Computed values

1. α-Al₂O₃ in R3̄c, no. 167, (F_{O} + F_{O}) complex, charge -1, spin 1/2, about C1 symmetry, nucleus: F with 3 Al at 1.83 to 2.11 Å and 1 F at 2.06 Å, part of the defect, 3.01 Å from the atom with the most spin: r²SCAN on HSE06 geometries (remark: this charge is never the stable one) net spin within the atom's Voronoi cell 0.000 electrons
2. 4H-SiC in P6₃mc, no. 186, pair made of a C-on-Si antisite defect and a vanadium dopant on a Si site, 4H polytype, charge -1, spin 1, on the quasi-cubic site of Si and the quasi-cubic site of Si, about C1 symmetry, nucleus: Si with 4 C at 1.83 to 1.90 Å, 3.13 Å from the atom with the most spin: r²SCAN on HSE06 geometries net spin within the atom's Voronoi cell 0.012 electrons
3. HfZrO₄ (hafnium zirconium oxide) in Pc, no. 7, (W_{Hf} + V_{Hf}) complex, polar orthorhombic phase, Hf and Zr in alternate (001) planes, charge -1, spin 1/2, about C1 symmetry, nucleus: W with 7 O at 1.74 to 2.30 Å, part of the defect, 3.67 Å from the atom with the most spin: PBEsol on HSE06 geometries (remark: this charge is never the stable one) net spin within the atom's Voronoi cell -0.001 electrons
4. rutile SnO₂, (Zn_{Sn} + V_{O}) complex, charge +1, spin 1/2, about Cs symmetry, nucleus: Sn with 6 O at 2.06 to 2.08 Å, 4.82 Å from the atom with the most spin, mean of 2 alike: hybrid DFT (HSE06) net spin within the atom's Voronoi cell 0.000 electrons
5. monoclinic ZrO₂ in P2₁/c, no. 14, (Ga_{Zr} + Nb_{Zr}) complex, charge -1, spin 1/2, about C1 symmetry, nucleus: Nb with 7 O at 1.99 to 2.28 Å, part of the defect and with the most spin: DD-PBE0 on HSE06 geometries net spin within the atom's Voronoi cell 0.755 electrons
6. Ge, Hᵢ, at the measured lattice, charge 0, spin 1/2, about D3d symmetry, nucleus: Ge with 4 Ge at 2.44 to 2.45 Å, 7.66 Å from the atom with the most spin, mean of 6 alike: hybrid DFT (HSE06) (remark: this charge is never the stable one; probably depends on the cell's size) net spin within the atom's Voronoi cell 0.007 electrons, s-orbital spin population in the atom's PAW sphere 0.002 electrons, p-orbital spin population in the atom's PAW sphere 0.002 electrons
7. polar orthorhombic HfO₂ in Pca2₁, no. 29, (Si_{Hf} + V_{O}) complex, charge -3, spin 1/2, on the O site with 3 Hf at a mean 2.10 Å, about C1 symmetry, nucleus: Hf with 7 O at 2.06 to 2.26 Å, 5.48 Å from the atom with the most spin: r²SCAN on HSE06 geometries (remark: the electron may be partly the host's own) net spin within the atom's Voronoi cell 0.008 electrons
8. diamond cubic Si in Fd-3m, Pt on Si's site next to Se on Si's site, charge +1, spin 1/2, about C1 symmetry, nucleus: Si with 4 Si at 2.35 to 2.36 Å, 5.97 Å from the atom with the most spin: DD-PBE0 on HSE06 geometries (remark: sensitive to the k-mesh) net spin within the atom's Voronoi cell 0.028 electrons
9. β-Si₃N₄, Irᵢ, charge -2, spin 1/2, about C3h symmetry, nucleus: Ir with 3 Si at 2.45 Å and 3 N at 2.57 Å, part of the defect and with the most spin: DD-PBE0 on HSE06 geometries (remark: this charge is never the stable one) net spin within the atom's Voronoi cell 0.359 electrons
10. alpha-quartz GeO₂, (Hf_{Ge} + Hf_{Ge}) complex, charge +1, spin 1/2, about C1 symmetry, nucleus: Hf with 4 O at 1.91 to 2.09 Å, part of the defect, 2.09 Å from the atom with the most spin: PBEsol on HSE06 geometries (remark: a lower, rearranged state exists) net spin within the atom's Voronoi cell -0.006 electrons
11. GaP (gallium phosphide), (Si_{Ga} + V_{Ga}) complex, charge 0, spin 1, about Cs symmetry, nucleus: P with 4 Ga at 2.36 to 2.38 Å, 3.84 Å from the atom with the most spin, mean of 2 alike: DD-PBE0 on HSE06 geometries net spin within the atom's Voronoi cell 0.045 electrons
12. zinc-blende SiGe in F-43m, Ir on Si's site, an ordered alloy, charge 0, spin 1/2, about C3v symmetry, nucleus: Ir with 4 Ge at 2.38 to 2.39 Å, part of the defect and with the most spin: hybrid DFT (HSE06) net spin within the atom's Voronoi cell 0.312 electrons, s-orbital spin population in the atom's PAW sphere 0.010 electrons, p-orbital spin population in the atom's PAW sphere 0.019 electrons, integrated d spin density inside the atomic PAW sphere 0.156 electrons
13. MgO (magnesium oxide), (B_{Mg} + Ti_{Mg}) complex, charge 0, spin 3/2, about C1 symmetry, nucleus: Ti with 6 O at 2.08 to 2.26 Å, part of the defect and with the most spin: hybrid DFT (HSE06) (remark: a state with opposed spins is lower; the ground state is unsure) net spin within the atom's Voronoi cell 1.675 electrons, s-orbital spin population in the atom's PAW sphere 0.009 electrons, p-orbital spin population in the atom's PAW sphere 0.011 electrons, integrated d spin density inside the atomic PAW sphere 1.575 electrons
14. A-type La₂O₃, (Ge_{La} + Oᵢ) complex, charge 0, spin 1/2, about C1 symmetry, nucleus: La with 7 O at 2.36 to 2.72 Å, 2.63 Å from the atom with the most spin: PBEsol on HSE06 geometries (remark: this charge is never the stable one) net spin within the atom's Voronoi cell -0.002 electrons
15. hafnon (HfSiO₄), (Si_{Hf} + Si_{Hf}) complex, charge -1, spin 1/2, about C1 symmetry, nucleus: Si with 4 O at 1.67 to 2.07 Å, part of the defect and with the most spin: PBEsol on HSE06 geometries (remark: this charge is never the stable one) net spin within the atom's Voronoi cell 0.543 electrons
16. zircon-type ZrSiO₄, F_{O}, charge 0, spin 1/2, about Cs symmetry, nucleus: Zr with 8 O at 2.12 to 2.31 Å, 3.63 Å from the atom with the most spin: DD-PBE0 on HSE06 geometries (remark: this charge is never the stable one) net spin within the atom's Voronoi cell 0.008 electrons